KBa5BiZn3Ge5O19(O2) [P21] by r2SCAN meta-GGA -> formation energy of a surface O vacancy -0.25 eV
SrBi2O6 [P-31m], element: O by r2SCAN meta-GGA -> formation energy of a surface O vacancy 0.84 eV
NiMo2O7 [P21212], element: O by r2SCAN+U -> formation energy of a surface O vacancy 2.75 eV
CeCmO4 [P4/mmm], element: O by r2SCAN meta-GGA -> formation energy of a surface O vacancy 0.60 eV
PbCdV2O8 [C2/m], element: O by r2SCAN+U -> formation energy of a surface O vacancy 0.16 eV
BaPa2O6 [Pnma], element: O by r2SCAN meta-GGA -> formation energy of a surface O vacancy 5.71 eV
Pb3V2O9 [P21/m], element: O by r2SCAN+U -> formation energy of a surface O vacancy 1.32 eV
PbHfO4 [P2/c], element: O, face: (1 1 0) by r2SCAN meta-GGA -> formation energy of a surface O vacancy -0.20 eV
Na13Nb4O17 [P-1], element: O by r2SCAN meta-GGA -> formation energy of a surface O vacancy -0.48 eV
ZnMnTeO6 [P321], element: O, face: (1 0 0) by r2SCAN+U -> formation energy of a surface O vacancy 1.27 eV
ZnMnO3 [R-3], element: O, face: (1 1 0) by r2SCAN+U -> formation energy of a surface O vacancy 1.05 eV
Ag2MoO5 [P-1], element: O, face: (0 1 0) by r2SCAN+U -> formation energy of a surface O vacancy -0.29 eV
SrMn(PO4)2 [C2/m], element: O, face: (0 0 1) by r2SCAN+U -> formation energy of a surface O vacancy 3.05 eV
BaTe2O7 [P212121], element: O by r2SCAN meta-GGA -> formation energy of a surface O vacancy -0.15 eV
HgV2O6 [C2/m], element: O by r2SCAN+U -> formation energy of a surface O vacancy 2.73 eV
CuGa3V4O16 [P2/m], element: O by r2SCAN+U -> formation energy of a surface O vacancy 0.75 eV
La2CoVO6 [P21/c], element: O by r2SCAN meta-GGA -> formation energy of a surface O vacancy 3.64 eV
CuVO3 [Pnma], element: O by r2SCAN+U -> formation energy of a surface O vacancy 2.90 eV
TiV2MoO10 [P21] by r2SCAN+U -> formation energy of a surface O vacancy 2.00 eV
Ba4FeMo3O16 [P-4], element: O by r2SCAN+U -> formation energy of a surface O vacancy 0.55 eV
trirutile-type Bi2MgO6, element: O by r2SCAN meta-GGA -> formation energy of a surface O vacancy -0.82 eV
TaMo2O6 [P42nm] by r2SCAN+U -> formation energy of a surface O vacancy 3.38 eV
KMo2(PO4)3 [P212121] by r2SCAN+U -> formation energy of a surface O vacancy 2.88 eV
V2O5 [P21/c], element: O by r2SCAN+U -> formation energy of a surface O vacancy 1.62 eV